First-principles data

DFT (PBEsol) predicts that ordered LiTa0.5Nb0.5O3 [#148] (pressurized to 4 GPa) (remark: doubtful) has a mh* (harmonic average over directions) of 1.619 mₑ.
DFT (PBEsol) gives a two-dimensional crystal of MnI2 (uniaxially strained by +1% along a shortest lattice vector) a mh* (harmonic average over directions) of 0.583 mₑ, a maximum local spin moment of 4.299 μB, an energy relative to the unstrained structure of 0.417 meV atom⁻¹ and a uniaxial stress (tension positive) of 0.301 N/m.
DFT-LDA predicts that Ba2TiSnO6 [P4/mmm] (at 12 GPa) (remark: doubtful) has a mh* (harmonic average over directions) of 1.082 mₑ.
DFT (PBEsol) predicts that ZnGaAlO4 [Imma] (remark: doubtful) has a mh* (harmonic average over directions) of 1.532 mₑ.